With DFT-PBEsol, we obtain for the (110) LaYAgAl surface [P4mm, tetragonal] (10.1 Å thick film) a surface energy of 1.06 J m⁻².

Calculations on the (100) AgSn surface [I4/m, tetragonal] (5.3 Å thick film) with PET-OMat-S (machine-learned potential) yield a surface energy of 0.43 J m⁻².

With r²SCAN+SOC, we obtain for the (010) CsRbPdSe₂ surface [Imm2, orthorhombic] (19.0 Å thick film) (remark: doubtful: it includes the strain energy of another functional's geometry) a surface energy of 0.43 J m⁻².

With GAM, we obtain for the (010) V₃W₃Cr₂ surface [Immm, orthorhombic] (6.4 Å thick film) (remark: doubtful: it includes the strain energy of another functional's geometry) a surface energy of 3.75 J m⁻².

With PET-OMAD-S (machine-learned potential), we obtain for the (001) Pd₈InGa₂ surface [Immm, orthorhombic] (6.1 Å thick film) a surface energy of 1.61 J m⁻².

With DFT-r2SCAN, we obtain for the (0001) TaRu₃ surface [R-3m, rhombohedral] (15.4 Å thick film) a surface energy of 2.39 J m⁻².

With SevenNet-l3i5 (machine-learned potential), we obtain for the (100) Ta₄Mo₃ surface [C2/m, monoclinic] (10.1 Å thick film) a surface energy of 2.37 J m⁻².

Calculations on the (100) Pt₅Al surface [C2/m, monoclinic] (17.2 Å thick film) with BEEF-vdW (remark: doubtful: it includes the strain energy of another functional's geometry) yield a surface energy of 1.56 J m⁻².

With MACE-MPA-0 (machine-learned potential), we obtain for the (10-10) La₃RhPt₂In₃ surface [P-62m, hexagonal] (6.6 Å thick film) a surface energy of 0.94 J m⁻².

Calculations on the (110) Ta₂VFe surface [P4/mmm, tetragonal] (4.3 Å thick film) with DFT-r2SCAN (remark: doubtful: it includes the strain energy of another functional's geometry) yield a surface energy of 2.67 J m⁻².

Calculations on the (100) surface of Ba2Cu3Se2O2 [I4/mmm] (4.0 Å film) with DFT-r2SCAN yield a surface energy of 0.69 J m⁻².

Calculations on the (100) Ta₄AlGe surface [I422, tetragonal] (6.2 Å thick film) with DFT-HSE06 (remark: doubtful: it includes the strain energy of another functional's geometry) yield a surface energy of 3.08 J m⁻².

With DFT-r2SCAN, we obtain for the (110) Zr₂TaFe surface [P4mm, tetragonal] (4.4 Å thick film) a surface energy of 1.83 J m⁻².

With SevenNet-0 (machine-learned potential), we obtain for the (11-20) PdGaO₂ surface [R-3m, rhombohedral] (7.3 Å thick film) a surface energy of 0.83 J m⁻².

Calculations on the (110) TaTcIrAl surface [F-43m, cubic] (6.5 Å thick film) with DFT-r2SCAN yield a surface energy of 2.88 J m⁻².

With DFT-HSE06, we obtain for the (010) Au₃In₂Sn surface [P2₁/m, monoclinic] (5.8 Å thick film) (remark: doubtful: it includes the strain energy of another functional's geometry) a surface energy of 0.57 J m⁻².

Calculations on the (001) Ti₂As surface [Pnma, orthorhombic] (12.2 Å thick film) with DFT-PBEsol yield a surface energy of 2.00 J m⁻².

Calculations on the (100) Y₂Sc₅N₇ surface [C2/m, monoclinic] (10.2 Å thick film) with PET-MAD-S 1.6 (machine-learned potential) yield a surface energy of 1.50 J m⁻².

Calculations on the (11-20) surface of Zr4C2SbS [P-6m2] (6.8 Å film) with vdW-DF2 (remark: doubtful: it includes the strain energy of another functional's geometry) yield a surface energy of 1.61 J m⁻².

With TM, we obtain for the (001) surface of PtPS [P213] (8.7 Å film) (remark: doubtful: it includes the strain energy of another functional's geometry) a surface energy of 0.55 J m⁻².

With DFT (LDA), we obtain for the (100) surface of YMn2PN [Cmcm] (7.1 Å film) (remark: doubtful: it includes the strain energy of another functional's geometry) a surface energy of 2.36 J m⁻².

With DFT-PBEsol, we obtain for the (110) RhCo₃ surface [P4/mmm, tetragonal] (7.2 Å thick film) a surface energy of 2.67 J m⁻².

Calculations on the (010) TiNi₂CuAl₂ surface [Amm2, orthorhombic] (4.2 Å thick film) with EAM (force field) yield a surface energy of 1.31 J m⁻².

Calculations on the (010) facet of AgSbS₂ (silver antimony sulfide) [Pnma, orthorhombic] (9.6 Å thick film) with DFT-HSE06 yield a surface energy of 0.17 J m⁻².